Calculated properties

Formula	Symmetry	System	Method	Remark	Result
MgZn₃Se₄	P4̄3m, no. 215	Zn-site Ru, ordered alloy	DD-RSH-CAM	-	q_max (stable charge states) 2 e; lowest stable defect charge state -1 e
monoclinic HfO₂	P2₁/c, no. 14	Hf-site Si adjacent to Hf-site Si, defect charge +1, electron spin 1/2, point symmetry ~C1	hybrid DFT (HSE06)	-	total spin-up minus spin-down population of the Hf atoms -0.02 electrons; total spin-up minus spin-down population of the O atoms 1.03 electrons; total spin-up minus spin-down population of the Si atoms -0.01 electrons
the reaction MoH2Cp2* → MoH2(Cp)* + (Cp)* on Mo(110) precovered with 4.6 NH per nm²	-	1.75 nm² cell	RPBE//rev-vdW-DF2	an adsorbate's ring lies on the surface, and has nearly left its metal	ETS − EIS, with the adsorbed reactant as initial state 0.29 eV
crystalline AlAs (F-43m) containing 6.25 Ge_As impurities per hundred As sites (1.4×10²¹ cm⁻³)	-	regularly spaced neutral dopants, constrained to the pristine r2SCAN cell, no SO coupling	LAK on r2SCAN geometries	not checked against measurements	VBM position above EF 0.175 eV; conduction band edge energy measured from the Fermi level 2.121 eV
amorphous 2:1:1 indium-gallium-zinc oxide	-	Zn atom (neighbours O at 1.89, 1.91 and 2.06 Å; H at 1.66 Å; nearest metal In at 2.88 Å; 1.66 Å from the defect) at an O vacancy with one H 3.4 Å away (charge -1; as H on metal; the missing O was bonded to 3 In and 1 Zn; the metals nearest to the vacant site are Ga at 1.6 Å, In at 1.7 Å, In at 2.4 Å, Zn at 3.0 Å and In at 3.6 Å)	r2SCAN ΔSCF	not checked against measurements; a learned potential made the glass; metals trap two of the electrons, and in HSE06 such forms are almost never as stable as charge +1; without the cell's charged background, about 0.2 eV higher per unit of positive charge	Zn 2p binding energy relative to the average for zinc in the defect-free film 0.09 eV
second transition state in the aqueous cleavage of the Si-H bond of SiH(CH3)2-H (a cluster model of hydrogen-rich SiC or SiCO) by F⁻	-	3 further explicit waters, etchant at 1 mol/L, associative path; at this point: Si-H breaks	ωB97M-V/SMD//B3LYP-D4	-	Wiberg index of the scissile Si–H bond to the leaving group 0.13; net atomic charge of the silicon centre from intrinsic atomic orbitals 1.41 e; leaving-hydrogen IAO charge -0.46 e
amorphous GeSe2	-	reaction Se-Se + H2 → Se-H + H-Se of one molecule with one Se-Se bond, at one 2.34 Å bond picked as typical, with the attacked Se bonded to 1 Se and 1 Ge, and the leaving Se to 1 Se and 1 Ge at an angle of 102° to the bond, before the molecule comes	r2SCAN+rVV10	a learned potential made the glass	net charge on the attacked Se by Bader partitioning -0.24 e; Bader charge on the leaving Se atom -0.22 e
β-Ga2O3	C2/m	Ca on Ga's site next to In on Ga's site, charge +1, spin 1, on the Ga site with 6 O at a mean 2.00 Å and the Ga site with 6 O at a mean 2.00 Å, about C1 symmetry, nucleus: Ga with 4 O at 1.80 to 1.90 Å, 3.88 Å from the atom with the most spin	PBEsol on HSE06 geometries	the isotropic part lacks core polarization	isotropic hyperfine parameter a(⁶⁹Ga) -30.2 MHz; Ga-69 dipolar hyperfine constant A_dip (A∥ = A_iso + 2A_dip) 0.82 MHz
an O vacancy with added 2 F near the interface of amorphous HfO2 on monolayer WS2	-	1.1 Å into the amorphous HfO2 from interface 1	HSE06+D3(BJ)	one site in one model	total spin moment in charge state 0 0.00 Bohr magnetons
amorphous In-Ga-Zn oxide (In:Ga:Zn = 1:3:2)	-	Ga atom (bonded to 5 O; 2.69 Å from the defect) at interstitial H (charge -1; as a hydroxyl; nearest metals Ga at 2.4 Å, Ga at 2.7 Å, Ga at 2.7 Å, In at 2.7 Å and In at 2.8 Å)	DFT (r2SCAN)	such values missed their lab check; a learned potential made the glass; metals trap two of the electrons, and in HSE06 such forms are almost never as stable as charge +1	quadrupole interaction constant C_Q of the ⁷¹Ga nucleus -14.1 MHz; asymmetry parameter η of the electric field gradient tensor 0.49
polar orthorhombic (Pca21) HfO2 with Al on 9.38% of the cation sites and V on 9.38% of the cation sites	-	stress-free, one quasi-random Hf26Al3V3O64 cell	DFT (PBEsol)	not checked against measurements	average high-frequency dielectric constant ε∞ 5.41
aqueous peracetic acid–HF oxidation of the Ge–H bond of Ge(SiH₃)₃–H as a molecular model of SiGe	-	3 extra explicit H2O, preassociated etchant at 1 mol/L, concerted oxidation	PBE0-D3(BJ)/SMD//B3LYP-D4	this method missed its lab check; B3LYP-D4 and ωB97M-V disagree, so the saddle may be misplaced; ωB97M-V's barriers for Ge and SiGe are far above those from measured etch rates	Gibbs free energy of activation ΔG‡ at 25 °C for the greatest climb from the reactants or any previously reached minimum 97.6 kJ/mol; log₁₀(k_TST/s⁻¹) per bond (25 °C, [preassociated etchant] = 1 M) -4.3
HfZrO₄	Pc, no. 7	Zr-site Y adjacent to Hf-site Sc, polar orthorhombic phase, Hf and Zr in alternate (001) planes, charge -1, spin 1/2, about C1 symmetry, nucleus: Zr with 7 O at 1.99 to 2.27 Å, 3.13 Å from the atom with the most spin	PBEsol on HSE06 geometries	this charge is never the stable one; the isotropic part is numerically unsure by about 3 MHz; the isotropic part lacks core polarization	⁹¹Zr isotropic hyperfine coupling constant 1.95 MHz
interstitial H in amorphous In-Sn-O with an In/Sn atomic ratio of 9/1	-	sample mean	DFT (r2SCAN)	a learned potential made the glass; not checked against measurements; the RPA puts such levels lower in energy	(+1/-1) transition level below the conduction band minimum (most stable site for each charge state, hydride only for charge -1) -1.58 eV
clean rutile SnO₂ (110) surface	-	ordered monolayer of the phosphonic acid C11H23O3P (R-PO(OH)2 → RPO3H* + H*, R = undec-10-enyl, H* on a surface anion), molecular coverage 3.11 nm⁻², 2 per periodic cell	optB88-vdW on rev-vdW-DF2 geometries	this kind of calculation missed its lab check; sensitive to the slab's thickness; such changes were mostly too negative; a proton has passed between the heads, so the equation gives their average form	work function shift relative to the uncoated surface, from the vacuum potential step in the absence of band bending -1.18 eV
CH₂C(CH₂)NH₂* dissociating to CH₂C(CH₂)NH* + H* on Al/Cu-terminated η2-CuAl(001) (b < c < a)	-	-	harmonic transition-state theory on r2SCAN+rVV10//rev-vdW-DF2	the same calculation in rev-vdW-DF2 missed its lab check on barriers	log10 of the forward rate coefficient in s⁻¹ at 200 °C 2.3; log10 of the forward rate coefficient in s⁻¹ at 300 °C 4.1; log10 of the forward rate coefficient in s⁻¹ at 400 °C 5.3; log10 of the backward rate constant in site⁻¹ s⁻¹ at 300 °C and unit coverages 0.6
Ge(100)-(2×1), with one H on each dimer atom	-	gain peak (mostly the umbrella of CH3 bonded to N) in the infrared difference spectrum (after less before, reacting groups only, field normal to the surface, 20 cm-1 line width) of the step Ge-H* + SiMe3(NMe2) → Ge-NMe2* + SiHMe3, 1.3 nm² cell	r2SCAN+rVV10	not checked against measurements; the product may have lower forms	IR intensity gained per cell (single-line equivalent at equal height) 2.0 km/mol
amorphous Al₂O₃ bearing 7.2 OH groups per square nanometer	-	C atom (bonded to 3 H and C; one of 4 alike) of intact adsorbed Si(OEt)4, coverage = 0.45/nm2	r2SCAN ΔSCF on r2SCAN+rVV10 geometries	its lab check passed, but had no case like this; one small patch, and a learned potential made the glass; the surface is metastable, as it has a lower form	BE(C 1s) relative to E_vac of the surface prior to adsorption (single-line experimental calibration) 290.51 eV
β-Si3N4(0001) with 6.0 NH2 and 6.0 NH per nm²	-	band of the bend of NH bonded to two Si (the lower in wavenumber of 2 such; one mode per cell) at the reacting site after the step N-H* + N-Hf(NH2)3* → (N)2Hf(NH2)2* + NH3 (earlier: HfCl4 binds at N-H and loses Cl as HCl, then NH3 replaces the grafted group's Cl with NH2, releasing HCl (three times)), 1.5 nm² cell	DFT (PBEsol)	such values missed their lab check in r2SCAN+rVV10; the product may have lower forms; less sure, as it couples to atoms that were held	harmonic frequency 692 cm^-1
thermal ALD of Ni2Al3 on Al-terminated Ni2Al3(10-11) from Ni(Me-amd)2, then AlH(CH3)2	-	doses: 10 Pa for 2 s then 100 Pa for 10 s, with 5 s purges, Me-amd: N,N'-dimethylacetamidinate	a mean-field microkinetic model on rev-vdW-DF2 (worse than guessing on published processes)	this model missed its lab check; growth from the precursor alone may be false; the precursor already loosens a ligand as it lands; the model has no sink for the precursor's carbon, so any that stays limits growth; saturation is unsure, as dense layers rebuild the surface; by-products leave only because the model's crowding weakens their binding; the cycles deposit an excess of the co-reactant's metal, off the film's composition, with solid C favoured; the amount may depend on the film's assumed reach; the co-reactant alone keeps depositing its own metal	net Al gain per ALD cycle at a substrate temperature of 400 °C 680000 atoms/nm²; net Ni gain per ALD cycle at a substrate temperature of 400 °C 15 atoms/nm²
bare CoSi₂(111) slab whose topmost trilayer is Si–Co–Si	-	surface Si atom (bonded to 3 Co and 2 Si, and to O of the adsorbate; 0.1 Å below the adsorbate-free surface's top heavy atom; one of 2 alike) beside intact adsorbed RuO4, coverage = 0.91/nm2	r2SCAN ΔSCF on r2SCAN+rVV10 geometries	its lab check passed, but had no case like this; partly dissociated, with a bond stretched by over 18%; may be in another magnetic state; at best metastable, as a reacted form is lower; a bond of the surface opens	Si 2p3/2 core-level binding energy relative to EF (calibrated against one experimental peak) 99.25 eV; XPS chemical shift of Si 2p3/2 from the substrate component -0.14 eV; initial-state component of the Si 2p3/2 binding energy shift with respect to the substrate line 0.09 eV; final-state contribution to the Si 2p3/2 core-level shift relative to the substrate peak -0.23 eV
clean Al(111)	-	ordered monolayer of the thiol C2H6S (R-SH → RS* + ½ H2, R = ethyl), molecular coverage 4.84 nm⁻², 1 per periodic cell	optB88-vdW on rev-vdW-DF2 geometries	not checked against measurements; noisy by about 0.05 eV	WF of the uncoated surface 4.26 eV
interstitial H in amorphous Al-Sn-Zn-O with an Al:Sn:Zn atomic ratio of 1:2:4	-	EF at the CBM, referenced to ½H₂	HSE06 (relaxed in HSE06)	a learned potential made the glass; not checked against measurements; some of its traps are shallow in r2SCAN, and may ionise in a larger cell	site-to-site variation (standard deviation) of ΔHf for the defect with charge -1 0.40 eV
tetragonal GeO₂	-	Ge-site Ga adjacent to Ge-site Ga, charge 0, spin 1, about Cs symmetry, nucleus: Ge with 6 O at 1.82 to 1.93 Å, 1.93 Å from the atom with the most spin	hybrid DFT (HSE06)	the isotropic part lacks core polarization	⁷³Ge isotropic HF parameter a 4.72 MHz; ⁷³Ge axial hyperfine parameter b (defined by A∥ = a + 2b) 0.14 MHz
Nb	Im3̄m, no. 229	Ru_Nb at the 71° mixed 1/2⟨111⟩ dislocation, b = 1/2⟨111⟩, line direction ⟨111⟩, slip plane (110), defect spacing of 8.5 Å along the line	RPBE on PBEsol geometries	the same calculation in r2SCAN missed its lab check in other metals	binding energy to the dislocation (positive = attractive) 0.18 eV
bare rutile TiO2(110)	-	ordered monolayer of the carboxylic acid C5H10O2 (R-COOH → RCOO* + H*, R = butyl, H* on a surface anion), 2.61 molecules per nm², 1 per cell	rev-vdW-DF2	not checked against measurements; sensitive to the slab's thickness	SAM formation energy per molecule vs the unfunctionalized surface and gas-phase precursor (negative if exothermic) -2.08 eV; reaction energy per unit area relative to the uncoated surface and gas-phase molecules (negative = favorable) -5.4 eV/nm²
HfN	Fm3̄m, no. 225	N-site Os, chemical-potential range limited by precipitation of the pure elements or by vacancies forming spontaneously, without other compounds as competing phases	optB86b-vdW on r2SCAN geometries	not checked against measurements	heat of solution of bulk osmium at the Hf-rich limit 5.02 eV; heat of solution of bulk osmium at the N-rich limit 6.68 eV
EtSH adsorbed on bare tetragonal W2N(001), of the β-Mo2N type	-	coverage 0.68 per nm², intact	r2SCAN+rVV10	this method missed its lab check; the surface is metastable, as it has a lower form; at best metastable, as a reacted form is lower in r2SCAN+rVV10	E_ads (negative for stable adsorption) -1.64 eV
amorphous In-Zn oxide (In:Zn = 1:2)	-	Zn atom (bonded to 3 O; to 4 O without the defect; 1.59 Å from the defect) at an O vacancy with one H 2.9 Å away (charge -1; as H on metal; the missing O was bonded to 4 Zn; the metals nearest to the vacant site are Zn at 1.5 Å, Zn at 1.6 Å, Zn at 1.8 Å, Zn at 2.3 Å and Zn at 3.2 Å)	LAK on r2SCAN geometries	such values missed their lab check; a learned potential made the glass; it may ionize in a larger cell; metals trap two of the electrons, and in HSE06 such forms are almost never as stable as charge +1	⁶⁷Zn quadrupolar coupling constant C_Q -17.8 MHz
In₂O₃	Ia3̄, no. 206	bixbyite structure, shear on (011) along [100], other stress components relaxed	RPBE	not checked against measurements; earlier instabilities weren't tested	engineering shear strain γ at the ideal shear strength 21 %
zinc-blende InP	-	P-site O adjacent to P-site N, net charge -1 e	DFT (r2SCAN)	-	partial charge q from Bader analysis of one In atom 4.2 Å away from the defect center, the higher in signed value of 2 types there 1.00 e; average Bader charge of 2 In atoms 4.4 Å from the defect center (lower-valued of 2 types at that distance) 0.81 e; partial charge q from Bader analysis of one In atom 4.4 Å away from the defect center, the higher in signed value of 2 types there 0.96 e; mean QTAIM charge q(P) of 2 atoms 5.2 Å from the centre of the defect -0.83 e; mean QTAIM charge q(P) of 2 atoms 5.3 Å from the centre of the defect -0.83 e; mean QTAIM charge q(In) of 2 atoms 5.5 Å from the centre of the defect 0.81 e
rhombohedral Bi₂Te₃	-	Bi-site Ta, each chemical potential set to the energy per atom of the pure element	r2SCAN+rVV10 with HSE06 band edges	not checked against measurements	defect formation energy E^f for a mid-gap Fermi level 0.51 eV; preferred defect charge q with the electron chemical potential at mid-gap 2 e